Calculated properties

- marcasite-type platinum dibismuthide, (010)-oriented surface, 10.2 Å slab: HISS+SOC WF 4.47 eV
- Mg$_2$In$_7$ in P$\bar{3}$1m, (0001)-oriented surface, 14.4 Å slab: HSEsol WF 4.15 eV
- chromium aluminum carbide in R$\bar{3}$m, (11$\bar{2}$0)-oriented surface, 5.6 Å slab: r²SCAN WF 4.21 eV
- Mg5Pt6In in Immm, (001) surface, 18.8 Å film: r²SCAN+rVV10 WF 4.32 eV
- LaSc$_5$Zn$_4$ in P4/mmm, (110)-oriented surface, 7.0 Å slab: HSE06 WF 3.55 eV
- cuprite cuprous oxide, (311)-oriented surface, 7.6 Å slab: vdW-DF2 WF 5.74 eV [observed: Cu2O (Pn-3m): work function 4.9 eV (photoemission spectroscopy)]
- FeCo$_2$Ni in R3m, (11$\bar{2}$0)-oriented surface, 6.2 Å slab: BLYP WF 3.64 eV
- YRhAl$_4$Ge$_2$ in R$\bar{3}$m, (11$\bar{2}$0)-oriented surface, 4.1 Å slab: r²SCAN WF 3.99 eV
- MgYPt$_2$Si$_2$ in P$\bar{3}$m1, (11$\bar{2}$0)-oriented surface, 4.2 Å slab: PBEsol WF 4.24 eV
- Pt$_7$Sn$_3$ in C2/m, (100)-oriented surface, 7.6 Å slab: r²SCAN+SOC WF 4.61 eV
- VCr in Imma, (110)-oriented surface, 4.7 Å slab: r²SCAN WF 3.98 eV
- Ta11W in Cmmm, (010) surface, 20.8 Å film: HSE06 WF 4.92 eV
- Ni$_2$AuZn in Pmmn, (100)-oriented surface, 4.2 Å slab: GAM WF 4.72 eV
- TiNb$_2$Mo$_6$ in P$\bar{1}$, (001)-oriented surface, 15.1 Å slab: HSE06 WF 3.95 eV
- RhPd in P$\bar{3}$m1, (10$\bar{1}$1)-oriented surface, 9.1 Å slab: HSE06 WF 4.82 eV
- Ta6Mo6S11NSe12, sheet: LDA (remark: doubtful) WF 6.07 eV